First-principles data

gaseous GeCpCl3⁺, doublet, cation of: trichloro(cyclopentadienyl)germane | ωB97X-D3(BJ) | Hirshfeld charge of the germanium atom: 0.45 e | q_Hirshfeld(Cp): 0.72 e | charge on each chlorine atom by Hirshfeld partitioning: -0.05 e | Hirshfeld atomic spin population of germanium: 0.01 | total Hirshfeld spin population of the C5H5 fragment: 0.97 | Hirshfeld spin population ρ_spin of each Cl: 0.00
cyclo-CH₂CH₂CH₂CHCH adsorbed on the Al/Ir-terminated IrAl(110) surface | rev-vdW-DF2 (remark: this method missed its lab check on binding energies) | ΔG_ads (harmonic approximation, 200 °C, 10 Pa): -0.04 eV | ΔG_ads (harmonic approximation, 300 °C, 10 Pa): 0.24 eV | ΔG_ads (harmonic approximation, 400 °C, 10 Pa): 0.51 eV
a shorted capacitor of tetragonal (P4mm) PbTiO3 (001) between Pt(001) electrodes, 16 cation planes thick, ending in TiO2 below and PbO above, fcc Pt strained to fit the film, abrupt single-domain model, polarized away from the top interface | PBEsol with a finer k-mesh on r2SCAN+rVV10 geometries (remark: the same calculation in HSE06 missed its lab check; a band edge is near the Fermi level in r2SCAN+rVV10, so carriers may spill into the film) | electron Schottky barrier height with polarization pointing away from the interface: 0.98 eV | Φn (P pointing toward the interface): -0.01 eV | depth of the valence-band maximum below the electrode Fermi level (P away from the interface): 0.67 eV | hole SBH at the interface on the head side of the polarization vector: 1.66 eV
protolytic elimination of HCl from SiCl(CH₃)₃ + CH₃OH to form Si(CH₃)₃(OCH₃) in the gas phase | PBE0-D3(BJ)//ωB97X-D3(BJ) (remark: the same calculation in ωB97M-V missed its lab check on activation energies) | ΔH‡ (298 K, singlet path, vs. separated reactants): 92.4 kJ/mol
amorphous Ga-Zn oxide (Ga:Zn = 2:1), Ga atom (neighbours O at 1.83, 1.83, 1.87 and 1.87 Å; nearest metal Ga at 2.94 Å; 2.49 Å from the defect) at an O vacancy holding two H (charge +1; as two H on metals; the missing O was bonded to 2 Ga and 2 Zn; nearest metals Ga at 2.2 Å, Zn at 2.4 Å, Ga at 2.4 Å, Zn at 2.6 Å and Ga at 3.6 Å) | r2SCAN (remark: a learned potential made the glass; this method's Ga and In couplings were 30 to 70% too small in two measured radicals; the isotropic part lacks core polarization; this form is never the stable one in HSE06) | isotropic average Tr(A)/3 of the ⁶⁹Ga hyperfine tensor: -29.4 MHz | principal ⁶⁹Ga hyperfine coupling constant of smallest magnitude: -28.7 MHz | principal value of A(⁶⁹Ga) with the second-largest magnitude: -29.4 MHz | largest-magnitude principal value of the ⁶⁹Ga hyperfine tensor: -29.9 MHz
isolated neutral Ne–In atom pair, lowest electronic state found, classical scattering by the repulsive part of the potential, Ne striking In at rest, by laboratory energy | scalar-relativistic r2SCAN (remark: not checked against measurements) | nuclear stopping cross section at 118 eV: 103 eV Å² | nuclear stopping cross section at 353 eV: 182 eV Å² | nuclear stopping cross section at 1176 eV: 297 eV Å² | nuclear stopping cross section at 3527 eV: 418 eV Å²
CH₂C(CH₂)CH₂O* + O* → CH₂C(CH₂)CHO* + OH* on Ru(101̄1) | r2SCAN+rVV10//rev-vdW-DF2 (remark: the same calculation in rev-vdW-DF2 missed its lab check) | E_act vs. separately adsorbed reactants: 1.78 eV
the aqueous cleavage of the Ge-Si bond of GeH(SiH3)2-SiH3 (a cluster model of SiGe) by water, 3 further explicit waters, in pure water, direct path with no adduct | r2SCAN-D4/SMD//B3LYP-D4 (remark: this method missed its lab check; ωB97M-V's barriers for Ge and SiGe are far above those from measured etch rates) | activation free energy at 25 °C (largest rise from the reactants or any earlier minimum): 190.4 kJ/mol | log10 of the Eyring rate constant per bond (s⁻¹) in pure water at 25 °C: -20.6
bare monoclinic ZrO2(-111), C atom (bonded to 3 H and C) of intact adsorbed EtOH, coverage 0.75 per nm² | r2SCAN ΔSCF on r2SCAN+rVV10 geometries (remark: its lab check passed, but had no case like this) | BE(C 1s) relative to E_vac of the surface prior to adsorption (single-line experimental calibration): 290.39 eV
the gas-phase dissociation TiCpBr2 → TiBr2 + Cp | PBE0-D3(BJ)//ωB97X-D3(BJ) (remark: not checked against measurements) | bond dissociation energy at 0 K: 3.98 eV
N(CH₃)₂ adlayer on the Al-terminated RuAl(100) surface, 1.07 nm² cell | r2SCAN+rVV10//rev-vdW-DF2 (remark: not checked against measurements) | ΔEf per adsorbate at θ = 0.9 nm⁻² (ref. CH₄(g), NH₃(g), H₂(g)): 1.15 eV | ΔEf per adsorbate at θ = 1.9 nm⁻² (ref. CH₄(g), NH₃(g), H₂(g)): 1.12 eV | ΔEf per adsorbate at θ = 2.8 nm⁻² (ref. CH₄(g), NH₃(g), H₂(g)): 1.09 eV | ΔEf per adsorbate at θ = 3.7 nm⁻² (ref. CH₄(g), NH₃(g), H₂(g)): 1.18 eV | ΔEf per adsorbate at θ = 4.7 nm⁻² (ref. CH₄(g), NH₃(g), H₂(g)): 1.22 eV | ΔEf per adsorbate at θ = 5.6 nm⁻² (ref. CH₄(g), NH₃(g), H₂(g)): 1.51 eV
wurtzite CdSe in P6₃mc, Siᵢ, in the growth that favours it most, with chemical potentials relative to the elements of 0 eV for Si | r2SCAN+rVV10 with HSE06 band edges (remark: a lower state may be missing; an unsure finite-size correction; not checked against measurements) | ΔEf(q = +3) with the Fermi energy at the VBM: 0.57 eV
hydrogen loss from adsorbed SiH₄ (SiH₄* → SiH₃* + H*) on the Si-terminated C54-TiSi₂(111) slab carrying 4.4 preadsorbed CH₃CH(CH₃)O/nm², 1.36 nm² cell | r2SCAN+rVV10//rev-vdW-DF2 (remark: the same calculation in rev-vdW-DF2 missed its lab check on clean surfaces' barriers; the layer has a lower arrangement that the search missed; the surface itself rearranges; counts from the reactant's rearranged layer; the top may be too high, as its layer is in a higher form than the reactant's; the search may have missed a lower arrangement of the layer; the clean surface's value is doubtful; it binds differently on the clean surface) | transition-state destabilization relative to the clean surface, both energies referenced to the gas (positive = less stable): 0.92 eV
gaseous Sb(NMe2)2⁻, anion of: bis(dimethylamido)antimony | ωB97M-V//ωB97X-D3(BJ) | ground-state multiplicity: 1
the gas-phase ligand exchange Ru(Me-amd)2(CO)2 + AlH3 → RuH(Me-amd)(CO)2 + AlH2(Me-amd), Me-amd: N,N'-dimethylacetamidinate | transition-state theory with Eckart tunneling on ωB97M-V//ωB97X-D3(BJ) (remark: not checked against measurements; in ωB97M-V at 300 °C it's limited by collisions, so only an upper bound; one step's saddle wasn't found in DFT; overstated, as the saddle lies below the reactants) | common logarithm of the high-pressure limiting rate coefficient in cm³ molecule⁻¹ s⁻¹ at 100 °C: -9.4 | common logarithm of the high-pressure limiting rate coefficient in cm³ molecule⁻¹ s⁻¹ at 200 °C: -9.3 | common logarithm of the high-pressure limiting rate coefficient in cm³ molecule⁻¹ s⁻¹ at 300 °C: -9.3 | common logarithm of the high-pressure limiting rate coefficient in cm³ molecule⁻¹ s⁻¹ at 400 °C: -9.3
the gas-phase reaction TiCl4 + HF → TiFCl3 + HCl | ωB97M-V//PBE0-D3(BJ) (remark: not checked against measurements) | molar enthalpy of reaction, Δ_rH_m, at 298 K: -28.1 kJ/mol | Gibbs free energy of reaction at 298 K and 1 bar: -32 kJ/mol | Gibbs free energy of reaction at 500 K and 1 bar: -35 kJ/mol | Gibbs free energy of reaction at 700 K and 1 bar: -39 kJ/mol